* LaRhC (P42/mmc), spin-orbit: if heavy: r²SCAN minimum over directions of the phonon-limited resistivity ρ at 300 K (r2SCAN, with SOC correction if any) 11.48 μΩ·cm, resistivity along the most resistive direction divided by that along the least resistive (r²SCAN, any spin-orbit correction included) 4.52, Ziman resistivity ρe-ph at T = 77 K (r²SCAN plus SOC correction, if any) 2.55 μΩ·cm, phonon-limited temperature coefficient of resistivity α (300 K) 0.403 % per K, Drude momentum relaxation time of electrons at 300 K in r2SCAN, with any spin-orbit coupling correction included 15.0 fs, Drude plasma frequency from r2SCAN, SOC-corrected where applicable 4.59 eV
* LaBe2N2 (I4/mcm), spin-orbit: if heavy: r²SCAN minimum over directions of the phonon-limited resistivity ρ at 300 K (r2SCAN, with SOC correction if any) 38.05 μΩ·cm, resistivity along the most resistive direction divided by that along the least resistive (r²SCAN, any spin-orbit correction included) 1.38, Ziman resistivity ρe-ph at T = 77 K (r²SCAN plus SOC correction, if any) 6.34 μΩ·cm, relative increase in electron-phonon resistivity with temperature at 300 K in r²SCAN (spin-orbit correction included, if any) 0.391 % per K, Drude momentum relaxation time of electrons at 300 K in r2SCAN, with any spin-orbit coupling correction included 5.5 fs, Drude plasma frequency from r2SCAN, SOC-corrected where applicable 4.62 eV
* Mo2Ga2C (P63/mmc): r²SCAN minimum over directions of the phonon-limited resistivity ρ at 300 K (r2SCAN, with SOC correction if any) 19.38 μΩ·cm
* Zr2AlC MAX phase (P63/mmc), spin-orbit: if heavy: r²SCAN minimum over directions of the phonon-limited resistivity ρ at 300 K (r2SCAN, with SOC correction if any) 17.35 μΩ·cm, resistivity along the most resistive direction divided by that along the least resistive (r²SCAN, any spin-orbit correction included) 4.60, ρph(77 K) from Ziman's resistivity formula 3.43 μΩ·cm, relative increase in electron-phonon resistivity with temperature at 300 K in r²SCAN (spin-orbit correction included, if any) 0.382 % per K, Drude momentum relaxation time of electrons at 300 K in r2SCAN, with any spin-orbit coupling correction included 13.7 fs, Drude plasma frequency from r2SCAN, SOC-corrected where applicable 3.90 eV
* Sc2NiCu (Fm-3m), spin-orbit: if heavy: r²SCAN minimum over directions of the phonon-limited resistivity ρ at 300 K (r2SCAN, with SOC correction if any) 16.40 μΩ·cm, resistivity along the most resistive direction divided by that along the least resistive (r²SCAN, any spin-orbit correction included) 1.00, ρph(77 K) from Ziman's resistivity formula 2.96 μΩ·cm, relative increase in electron-phonon resistivity with temperature at 300 K in r²SCAN (spin-orbit correction included, if any) 0.355 % per K, Drude momentum relaxation time of electrons at 300 K in r2SCAN, with any spin-orbit coupling correction included 9.2 fs, Drude plasma frequency from r2SCAN, SOC-corrected where applicable 5.69 eV
* ScNbB4 (P6/mmm), spin-orbit: if heavy: r²SCAN minimum over directions of the phonon-limited resistivity ρ at 300 K (r2SCAN, with SOC correction if any) 6.90 μΩ·cm, resistivity along the most resistive direction divided by that along the least resistive (r²SCAN, any spin-orbit correction included) 1.76, Ziman resistivity ρe-ph at T = 77 K (r²SCAN plus SOC correction, if any) 0.35 μΩ·cm, relative increase in electron-phonon resistivity with temperature at 300 K in r²SCAN (spin-orbit correction included, if any) 0.525 % per K, Drude momentum relaxation time of electrons at 300 K in r2SCAN, with any spin-orbit coupling correction included 31.0 fs, Drude plasma frequency from r2SCAN, SOC-corrected where applicable 4.43 eV
* ScTiN2 (I41/amd), spin-orbit: if heavy: r²SCAN minimum over directions of the phonon-limited resistivity ρ at 300 K (r2SCAN, with SOC correction if any) 21.47 μΩ·cm, resistivity along the most resistive direction divided by that along the least resistive (r²SCAN, any spin-orbit correction included) 1.29, Ziman resistivity ρe-ph at T = 77 K (r²SCAN plus SOC correction, if any) 1.57 μΩ·cm, phonon-limited temperature coefficient of resistivity α (300 K) 0.453 % per K, Drude momentum relaxation time of electrons at 300 K in r2SCAN, with any spin-orbit coupling correction included 7.0 fs, Drude plasma frequency from r2SCAN, SOC-corrected where applicable 5.48 eV
* Ti2AlC (P63/mmc): r²SCAN minimum over directions of the phonon-limited resistivity ρ at 300 K (r2SCAN, with SOC correction if any) 11.70 μΩ·cm
* Y3NiRh2 (Cmcm): r²SCAN minimum over directions of the phonon-limited resistivity ρ at 300 K (r2SCAN, with SOC correction if any) 24.50 μΩ·cm
* CaCu2Ga (Pna21): r²SCAN minimum over directions of the phonon-limited resistivity ρ at 300 K (r2SCAN, with SOC correction if any) 13.95 μΩ·cm
* YNi2Si2 (I4/mmm), spin-orbit: if heavy: r²SCAN minimum over directions of the phonon-limited resistivity ρ at 300 K (r2SCAN, with SOC correction if any) 11.84 μΩ·cm, resistivity along the most resistive direction divided by that along the least resistive (r²SCAN, any spin-orbit correction included) 1.77, Ziman resistivity ρe-ph at T = 77 K (r²SCAN plus SOC correction, if any) 2.24 μΩ·cm, relative increase in electron-phonon resistivity with temperature at 300 K in r²SCAN (spin-orbit correction included, if any) 0.380 % per K, Drude momentum relaxation time of electrons at 300 K in r2SCAN, with any spin-orbit coupling correction included 11.3 fs, Drude plasma frequency from r2SCAN, SOC-corrected where applicable 5.09 eV
* NbMo2 (I4/mmm), spin-orbit: if heavy: r²SCAN minimum over directions of the phonon-limited resistivity ρ at 300 K (r2SCAN, with SOC correction if any) 4.23 μΩ·cm, resistivity along the most resistive direction divided by that along the least resistive (r²SCAN, any spin-orbit correction included) 1.21, Ziman resistivity ρe-ph at T = 77 K (r²SCAN plus SOC correction, if any) 0.48 μΩ·cm, relative increase in electron-phonon resistivity with temperature at 300 K in r²SCAN (spin-orbit correction included, if any) 0.383 % per K, Drude momentum relaxation time of electrons at 300 K in r2SCAN, with any spin-orbit coupling correction included 20.6 fs, Drude plasma frequency from r2SCAN, SOC-corrected where applicable 7.27 eV
* ScSiSe (P4/nmm), spin-orbit: if heavy: r²SCAN minimum over directions of the phonon-limited resistivity ρ at 300 K (r2SCAN, with SOC correction if any) 16.79 μΩ·cm, resistivity along the most resistive direction divided by that along the least resistive (r²SCAN, any spin-orbit correction included) 9.91, Ziman resistivity ρe-ph at T = 77 K (r²SCAN plus SOC correction, if any) 2.55 μΩ·cm, relative increase in electron-phonon resistivity with temperature at 300 K in r²SCAN (spin-orbit correction included, if any) 0.387 % per K, Drude momentum relaxation time of electrons at 300 K in r2SCAN, with any spin-orbit coupling correction included 7.9 fs, Drude plasma frequency from r2SCAN, SOC-corrected where applicable 5.07 eV
* SrLa2Si2S2 (R-3m), spin-orbit: if heavy: r²SCAN minimum over directions of the phonon-limited resistivity ρ at 300 K (r2SCAN, with SOC correction if any) 23.02 μΩ·cm, resistivity along the most resistive direction divided by that along the least resistive (r²SCAN, any spin-orbit correction included) 63.68, Ziman resistivity ρe-ph at T = 77 K (r²SCAN plus SOC correction, if any) 3.92 μΩ·cm, relative increase in electron-phonon resistivity with temperature at 300 K in r²SCAN (spin-orbit correction included, if any) 0.397 % per K, Drude momentum relaxation time of electrons at 300 K in r2SCAN, with any spin-orbit coupling correction included 9.9 fs, Drude plasma frequency from r2SCAN, SOC-corrected where applicable 3.79 eV
* CaCoB4 (Cmmm), spin-orbit: if heavy: r²SCAN minimum over directions of the phonon-limited resistivity ρ at 300 K (r2SCAN, with SOC correction if any) 15.80 μΩ·cm, resistivity along the most resistive direction divided by that along the least resistive (r²SCAN, any spin-orbit correction included) 2.21, Ziman resistivity ρe-ph at T = 77 K (r²SCAN plus SOC correction, if any) 0.84 μΩ·cm, relative increase in electron-phonon resistivity with temperature at 300 K in r²SCAN (spin-orbit correction included, if any) 0.558 % per K, Drude momentum relaxation time of electrons at 300 K in r2SCAN, with any spin-orbit coupling correction included 42.4 fs, Drude plasma frequency from r2SCAN, SOC-corrected where applicable 2.17 eV
* Zr5C3N2 (I4/mmm), spin-orbit: if heavy: r²SCAN minimum over directions of the phonon-limited resistivity ρ at 300 K (r2SCAN, with SOC correction if any) 16.08 μΩ·cm, resistivity along the most resistive direction divided by that along the least resistive (r²SCAN, any spin-orbit correction included) 1.21, ρph(77 K) from Ziman's resistivity formula 1.15 μΩ·cm, relative increase in electron-phonon resistivity with temperature at 300 K in r²SCAN (spin-orbit correction included, if any) 0.475 % per K, Drude momentum relaxation time of electrons at 300 K in r2SCAN, with any spin-orbit coupling correction included 10.1 fs, Drude plasma frequency from r2SCAN, SOC-corrected where applicable 5.33 eV